With r2SCAN, we obtain for LaNiSi (lanthanum nickel silicide) (P2_1/c, No. 14) a real permittivity ε′ at 633 nm of 3.4 and an ε″(633 nm) of 17.

Calculations on BaRhAl4Si2 (barium rhodium aluminum silicide) (P4/mmm, No. 123) with r2SCAN yield a formation energy of -0.56 eV atom⁻¹.

With r2SCAN, we obtain for LaTaON2 (P21/c) a lanthanum 5d occupation number per atom of 1.2, an occupied La 5d band centre relative to the VBM of -3.14 eV, a lanthanum 4f occupation number per atom of 0.2, an occupied La 4f band centre relative to the VBM of -2.03 eV, a tantalum 5d occupation number per atom of 2.5 and an occupied Ta 5d band centre relative to the VBM of -3.87 eV.

Calculations on Zr7S12 (zirconium sulfide) (P-1, No. 2) with r2SCAN yield a plasma energy of 1.85 eV, an rms electron group velocity at E_F of 2.89 ×10⁵ m/s, an electrical resistivity times electron MFP of 43.7 ×10⁻¹⁶ Ω m², a minimum plasma energy ħω_p of 0.69 eV, a maximum plasma frequency of 2.56 eV and a ρλ along the most favorable axis of 24.2 ×10⁻¹⁶ Ω m².

With r2SCAN, we obtain for Mg4IrPdSi2 (P-6m2) a mean atoms-in-molecules (AIM) basin volume for Mg of 6.3 Å^3, a mean atoms-in-molecules (AIM) basin volume for Ir of 37.5 Å^3, a mean atoms-in-molecules (AIM) basin volume for Pd of 31.3 Å^3 and a mean atoms-in-molecules (AIM) basin volume for Si of 20.4 Å^3.

Calculations on RbTlZrBr6 (rubidium thallium zirconium bromide) (P-31c, No. 163) with r2SCAN+rVV10 yield a V/N of 37.9 Å^3/atom.

With r2SCAN, we obtain for TiNi2P2 (titanium nickel phosphide) (P-3m1, No. 164) a plasma energy of 4.03 eV, an rms electron group velocity at E_F of 3.93 ×10⁵ m/s, an electrical resistivity times electron MFP of 13.0 ×10⁻¹⁶ Ω m², a minimum plasma energy ħω_p of 3.84 eV, a maximum plasma frequency of 4.39 eV and a ρλ along the most favorable axis of 11.3 ×10⁻¹⁶ Ω m².

With r2SCAN, we obtain for the Ti-Mn-Sn compound TiMnSn (P6_3/mmc, No. 194) a Ti local moment of -1.29 Bohr magnetons and a Mn local moment of 3.59 Bohr magnetons.

With r2SCAN, we obtain for the Y-Ru-Ga compound Y3Ru3Ga8 (Immm, No. 71) a closest Ru–Ga contact distance of 2.50 Å, a closest Y–Ru contact distance of 2.95 Å and a closest Y–Ga contact distance of 3.00 Å.

Calculations on Nb2S2IBr (Imm2, No. 44) with r2SCAN+rVV10 yield an electron effective mass along [100] of 0.61 m0, an electron effective mass along c of 3.4 m0 and a conduction-band effective mass along b of 5.6 m0.

Calculations on Sc2Rh5B2Sb (P4/mbm) with r2SCAN (remark: metallic, and in good metals electrons carry most of the heat) yield a bulk modulus divided by modulus of rigidity of 2.09, a longitudinal wave velocity of 6.13 km s⁻¹, a transverse wave speed c_T of 3.31 km s⁻¹, a Debye sound velocity v_D of 3.70 km s⁻¹, a T_D of 458 K and a κ_L,min of 1.2 W/mK.

Calculations on K3InBr6 (P21/c) with r2SCAN+rVV10 yield a convex hull distance ΔE_hull of 0.0 meV atom⁻¹, a cohesive energy of 3.04 eV atom⁻¹ and a density of 3.54 g/cc.

With r2SCAN, we obtain for Ca2InIrO6 (P21/c) a calculated smallest valence-to-conduction band separation at the same k-point of 0.26 eV and a calculated E_g^SOC of 0.23 eV.

Calculations on LaAuZn2Ge (lanthanum gold zinc germanide) (Imm2, No. 44) with r2SCAN yield a plasma energy of 4.93 eV, an rms electron group velocity at E_F of 7.50 ×10⁵ m/s, an electrical resistivity times electron MFP of 15.8 ×10⁻¹⁶ Ω m², a minimum plasma energy ħω_p of 4.71 eV, a maximum plasma frequency of 5.29 eV and a ρλ along the most favorable axis of 14.1 ×10⁻¹⁶ Ω m².

Calculations on the Ca-Pd-Pt compound Ca3Pd8Pt (R-3m, No. 166) with r2SCAN yield a smallest palladium–palladium separation d_min of 2.65 Å, a closest Pd–Pt contact distance of 2.68 Å and a closest Ca–Pd contact distance of 3.06 Å.

With r2SCAN, we obtain for Ca2Ir4ZnAs3 (calcium iridium zinc arsenide) (P-4m2, No. 115) a volume-specific absorption cross-section σ_abs/V of a small sphere in H₂O (400–700 nm) of 18 μm²/μm³ and a volume-specific absorption cross-section σ_abs/V of a small sphere in H₂O (700–1350 nm) of 4.9 μm²/μm³.